Calculated properties

Compound, Symmetry, System, Theory, Remark, Result
diamond cubic Si, Fd-3m, "interstitial Ta, net spin 1 μB at charge 0 and 0 μB at charge -1", DD-r2SCAN, such values missed their lab check, "ΔE_rel at q = 0, initial geometry q = -1 0.08 eV; electron–phonon coupling strength (Huang–Rhys factor) in charge state 0, from the geometry of charge state -1 3.1; effective phonon energy at charge 0, 0/-1 configuration coordinate 25 meV; ΔE_rel at q = -1, initial geometry q = 0 0.07 eV; electron–phonon coupling strength (Huang–Rhys factor) in charge state -1, from the geometry of charge state 0 2.7; effective phonon energy at charge -1, 0/-1 configuration coordinate 26 meV"
low-density a-InGaZnO4 model with ρ = 5.24 g·cm⁻³, -, "O atom (bonded to 3 Ga at 1.83 to 1.95 Å), quenched, defect-free, sample ID 1", DFT-r2SCAN, such values missed their lab check; a learned potential made the glass, electric quadrupole coupling constant C_Q of the O-17 nucleus 4.19 MHz; asymmetry parameter of the nuclear quadrupole interaction 0.73
gaseous CuClBr, -, name: bromochlorocopper, ωB97M-V without VV10//ωB97X-D3(BJ), not checked against measurements, average static electronic dipole polarizability 12.5 Å3
wurtzite ZnO, -, "complex formed by Mg at the Zn position and a H interstitial defect (Mg_{Zn}–H_{i}), charge +1, atom: O with 1 H at 0.97 Å, 1 Mg at 2.00 Å and 2 Zn at 2.06 to 2.07 Å, 1.0 Å from the defect", HSE06 ΔSCF on r2SCAN geometries, such values missed their lab check, O 1s XPS chemical shift relative to the defect-free host 2.56 eV
CH3OH adsorbed on the Al/Sc-terminated Al3Sc(111) surface, -, -, detailed balance with unit sticking on RPBE//rev-vdW-DF2, the same calculation in rev-vdW-DF2 missed its lab check on binding energies, log10 k_des (s⁻¹) at 200 °C 12.0; log10 k_des (s⁻¹) at 300 °C 12.5; log10 k_des (s⁻¹) at 400 °C 12.9
tetragonal Hf2Si, I4/mcm, silicon-on-hafnium-site plus hafnium monovacancy pair, RPBE, the same calculation in r2SCAN missed its lab check on diffusion in compounds, "E_f,eff (300 °C, stoichiometric composition) 5.35 eV"
gas-phase dissociation Mo(O)Et⁻ → MoEt + O⁻, -, -, ωB97M-V//ωB97X-D3(BJ), not checked against measurements; a ground state's spin is unsure, dissociation energy at 0 K 5.60 eV
"O_i defect in amorphous In-Zn oxide, cation ratio In:Zn = 1:2", -, "charge -1, with O bonded to Zn at 1.95 Å, In at 2.21 Å, Zn at 2.25 Å, Zn at 2.36 Å", DFT-r2SCAN, a learned potential made the glass, q_Bader of that O -1.02 e
bare Ir(111), -, "surface Ir atom (bonded to 9 Ir, and to C and Mg of the adsorbate; 0.1 Å above the adsorbate-free surface's top heavy atom) beside intact adsorbed MgCp2, coverage 0.98 per nm²", RPBE ΔSCF on r2SCAN+rVV10 geometries, "its lab check passed, but had no case like this; partly dissociated, with a bond stretched by over 18%", "binding energy of the Ir 4f7/2 photoemission line (zero at the Fermi level, calibrated using one measured line) 60.53 eV; Ir 4f7/2 CLS relative to the substrate component -0.27 eV"
oxygen vacancy (V_O) close to the interface between amorphous Al2O3 and amorphous In3GaZn2O8, -, "interface 1, depth 0.4 Å into a-Al2O3, 3 aluminum neighbors", DFT-HSE06, one site in one model; one charge is only metastable; not converged with the cell's size; a lower structure may be missing; this method missed its lab check; includes rebonding, vertical CTL (+1 → +2) referenced to the VBM of a-In3GaZn2O8 1.57 eV; E_relax after vertical transition (+1 → +2) 3.47 eV; mass-weighted distortion ΔQ (+2/+1) 17.8 amu^½ Å
wurtzite Al0.67Sc0.33N doped with 16.7% Y on the cation sites, -, "cell and ions relaxed to zero stress, single Al24Sc16Y8N48 SQS cell", r2SCAN+rVV10, -, average Bader charge of Al 2.48 e; average Bader charge of Sc 1.88 e; average Bader charge of Y 1.97 e; average Bader charge of N -2.20 e
vapor-phase conversion of IrF6 and AlCl3 into IrClF5 and AlCl2F by exchange of ligands, -, -, ωB97X-D3(BJ), -, "bond length r(Ir–F) (reactant 1, reacting bond) 1.83 Å; Mayer bond order (MBO) of the reactive Ir–F bond in the first reactant 0.96; Hirshfeld charge q_Ir in reactant 1 0.87 e; internuclear distance of the reacting Al–Cl bond in the second reactant 2.07 Å; Mayer bond index for the Al-Cl bond that reacts in the second reactant 1.27; q_Hirshfeld(Al) in reactant 2 0.54 e"
Al vacancy on Al/Mo-terminated A15 Mo3Al(100), -, "bulk-truncated surface, most stable termination", RPBE + transition-state theory with r2SCAN vibrations, the same calculation in r2SCAN missed its lab check on pure metals' adatoms; a lower path may exist; this ideal face wouldn't be stable in equilibrium, log10 of the defect diffusion coefficient in cm²/s at 300 °C along the faster of two orthogonal surface directions -17.9; log10 of the surface mass-transport diffusivity δD (cm³/s) at 100 °C along the faster of two perpendicular surface axes of the stoichiometric crystal -64.3; log10 of the surface mass-transport diffusivity δD (cm³/s) at 300 °C along the faster of two perpendicular surface axes of the stoichiometric crystal -44.3; log10 of the surface mass-transport diffusivity δD (cm³/s) at 400 °C along the faster of two perpendicular surface axes of the stoichiometric crystal -38.7
polar orthorhombic (Pca21) Hf0.5Zr0.5O2 with La on 6.25% of the cation sites and compensating vacancies on 1.56% of the O sites, -, "(111) film at 0% biaxial strain, one quasi-random Hf15Zr15La2O63 cell", r2SCAN+rVV10, not checked against measurements, "εr^S (static, mean) 23.9; out-of-plane static dielectric constant at fixed strain 24.0; tr(ε∞)/3 4.86; κ along the long axis a (static, fixed strain) 21.1; εb at fixed strain (static) 24.9; static dielectric constant along the polar c axis at fixed strain 25.8"
amorphous-phase Al2O3, -, "reaction Al-O + H2O → Al-OH + H-O of one molecule with one Al-O bond, one site selected for a low-lying transition state and product, d(Al–O) = 1.83 Å, ∠Al–O–Al = 118° and 148° involving this bond, attacked Al with 5 O neighbors, leaving O with 3 Al", rev-vdW-DF2 on r2SCAN+rVV10 geometries, not checked against measurements; a learned potential made the glass; other bonds change too; the search is unsure in glasses with a metal; includes a lasting rearrangement of the glass, E(pre-reaction complex) − E(empty glass) − E(free molecule) -0.91 eV
amorphous Ga-Zn oxide (Ga:Zn = 2:1), -, "O vacancy holding one H (charge 0; as H on metal; the missing O was bonded to 3 Ga; nearest metals Ga at 1.6 Å, Ga at 1.9 Å, Ga at 2.1 Å, Ga at 3.6 Å and Ga at 3.6 Å)", LAK on r2SCAN geometries, not checked against measurements; a learned potential made the glass; this form is never the stable one in HSE06, "square root of the second central moment of the full EPR spectrum due to In, Ga and H hyperfine interactions 71.1 mT; rms width of the whole ESR spectrum from In, Ga and H hyperfine coupling with the dominant nucleus omitted 45.2 mT; effective fraction of the ~170-atom cell over which the spin is delocalised (participation ratio) 0.048"
α-TiBr3, -, -, r2SCAN+rVV10//rev-vdW-DF2, has imaginary modes; open d shells are described poorly without a U; only collinear orders in a small cell were searched, M_tot per f.u. 1 Bohr magnetons; max. atomic moment 0.93 Bohr magnetons
CaF2(111), -, "ligand transfer F* + BCl3 → Cl* + BFCl2, which hands Cl to a top Ca atom (originally bonded to 7 F), 1.52 nm² cell", rev-vdW-DF2//r2SCAN+rVV10, not checked against measurements, "reactant adsorption energy before reaction (negative means binding) -1.06 eV; reaction energy ΔE = E(separated products) − E(separated reactants) -0.66 eV; reaction energy to the adsorbed products, referenced to the separated reactants, excluding desorption -0.90 eV; energy to desorb the gaseous product 0.24 eV"
"Ni diffusion in the fcc Ag matrix, away from grain boundaries", -, -, DFT-r2SCAN, this method missed its lab check, "activation enthalpy of diffusion, including any defect formation enthalpy 1.64 eV"
"methylated a-SiO2 slab modeling SiOCH, bearing 2.8 Si-CH3 groups and 1.4 OH groups per nm²", -, "reaction O-H* + Ru(tmm)(CO)3 → O-Ru(CO)3(tmm·H)* (Ru(tmm)(CO)3 = tricarbonyl(trimethylenemethane)ruthenium) at a full inhibitor layer of acetic acid (bound by AcOH + OH* → C2H3O2* + H2O; 0.7 per nm²), 1.45 nm² periodic slab model", rev-vdW-DF2//r2SCAN+rVV10, not checked against measurements; one patch of a glass that a learned potential made; the slab may have a lower form, "energy of the transition state with respect to the separated reactants 2.07 eV; barrier height measured from the adsorbed state 2.53 eV; transition-state destabilization by the inhibitor (positive if raised), inhibited minus uninhibited surface at their respective best sites 1.60 eV; final-state energy with products adsorbed, relative to reactants at infinite separation 1.17 eV"
gas-phase insertion TS for MoO2I2 + SiCl2 → MoO2(SiCl2I)I, -, "singlet pathway, elementary step 2 of 2", ωB97X-D3(BJ), -, magnitude of the imaginary vibrational frequency 84 1/cm; net charge of the first reactant fragment from Hirshfeld population analysis 0.00 e
Si-O cleavage by H3PO4(aq) in SiH2(SiH3)-OH (cluster model of Si), -, "plus 3 explicit H2O, etchant conc. 1 M, proceeding associatively", ωB97M-V/SMD//B3LYP-D4, this method missed its lab check; the change with temperature is unreliable, Gibbs energy of activation at 80 °C taken as the largest increase from the reactants or any preceding minimum 62.6 kJ mol⁻¹; log10 of the Eyring rate constant per bond (s⁻¹) at 80 °C and 1 M etchant 3.6; Gibbs energy of activation at 160 °C taken as the largest increase from the reactants or any preceding minimum 76.9 kJ mol⁻¹; log10 of the Eyring rate constant per bond (s⁻¹) at 160 °C and 1 M etchant 3.7
substitutional Ni at the Si site 4.2 Å below the Ru/Si-terminated CsCl-type RuSi(110) surface, -, -, r2SCAN+rVV10 on rescaled rev-vdW-DF2 geometries, the same calculation in rev-vdW-DF2 missed its lab check on pure metals, "substitutional incorporation energy of Ni from its ferromagnetic elemental solid, with the displaced Si placed in solid Si 1.47 eV"
GaAs (F-43m) at 6.25% Te occupancy of the As site (1.4×10²¹ Te atoms per cm³), -, "periodic dopants in charge state q = 0, undoped lattice parameters from r2SCAN, w/o SOC", TASK on r2SCAN geometries, the same calculation in HSE06 missed its lab check, "computed shift in band-gap energy when the undoped host is given as many electrons, balanced by a uniform positive background charge -0.020 eV"